First-principles data

Within GGA-PBEsol, MgYScIn (F-43m) is found to have a resistivity at 300 K of 34.3 μΩ cm.
Within MACE-MPA-0 (machine-learned potential), monoclinic GaIn2Sc6S3 (C2/m) is found to have a bulk modulus of 78 GPa.
monoclinic Sn2TaZrS8 (C2/m) was studied in HSE12s+SOC, where its volume equals 23.5 Å³/atom.
Within PET-OMAD-S (machine-learned potential), hexagonal Al2PtSc6 (P-62m) (remark: without LO-TO splitting) is found to have a highest zone-center phonon of 280 cm-1.
Within r²SCAN, tetragonal Al3In2PAs4 (I-4m2) (+3.6% shear strain between [001] and [100]) is found to have a static dielectric constant of 11.8.
CaCu2GaSi (I4mm) was studied in rMS-RPBEl, where its density of states within about 0.2 eV of the Fermi level equals 0.392 states/eV per atom.
trigonal InYN2 (P3m1) was studied in PET-OMat-S (machine-learned potential), where its volume equals 17.2 Å³/atom.
trigonal InAg2PdCo (P3m1) (+2.4% biaxial strain in the (0001) plane, other dimensions held) was studied in GGA-PBEsol, where its magnetic moment equals 0.39 μB/atom.
orthorhombic Ga4N2PAs (Pmm2) was studied in HSE06, where its computed band gap equals 0.00 eV.
V4Ru6ZnIn (I4/mmm) was studied in GGA-PBEsol, where its formation energy equals -0.25 eV/atom.
orthorhombic SnZnCu2S2Se2 (Fmm2) was studied in OFR2 (remark: doubtful: it includes the strain energy of another functional's geometry), where its formation energy equals -0.47 eV/atom.
tetragonal Ru2YbP2 (I4/mmm) was studied in r²SCAN, where its formation energy equals -1.09 eV/atom.
BaAgGaGe2 (I-4m2) was studied in r2SCAN+SOC, where its volume equals 22.9 Å³/atom.
Within HSE06, trigonal Sn2BaTe3 (P-3m1) is found to have a computed smallest direct gap of 1.156 eV.
Within CHGNet 0.3.0 (machine-learned potential), rhombohedral PtMnO3 (R-3) is found to have a lowest optical phonon at the zone centre (negative if imaginary) of 120.0 cm⁻¹.
HfWS2Te2 (P-6m2) was studied in rVV10, where its elastic constant C44 equals 9.53 GPa and its Poisson's ratio (Hill average) equals 0.276.